RhScTe (F-43m) was studied in DFT (PBEsol), where its formation enthalpy equals -1.10 eV atom⁻¹.
Within DFT (r2SCAN), BaO<sub>6</sub>PtW (P312) (remark: without LO-TO splitting) is found to have a highest optical phonon frequency at Γ of 762 cm⁻¹.